reaction Ru(dmbd)(CO)3* → Ru(CO)3* + dmbd* on Ru(10-15), dmbd: 2,3-dimethylbutadiene by r2SCAN+rVV10//rev-vdW-DF2 (remark: this method puts whole depositions too far uphill) -> reaction energy (each species adsorbed separately) -1.81 eV